Simulation summary

[r2SCAN] glassy InGaZnO4, O atom (bonded to 3 In and 1 Zn; 3.95 Å from the defect) at interstitial H (charge -1; as a hydroxyl; nearest metals Ga at 2.5 Å, In at 2.7 Å, In at 2.9 Å, In at 2.9 Å and Zn at 3.0 Å) (remark: such values missed their lab check; a learned potential made the glass; it may ionize in a larger cell; metals trap two of the electrons, and in HSE06 such forms are almost never as stable as charge +1; includes a lasting rearrangement of the glass): nuclear quadrupole coupling constant C_Q of ¹⁷O = 2.51 MHz, electric field gradient asymmetry parameter = 0.51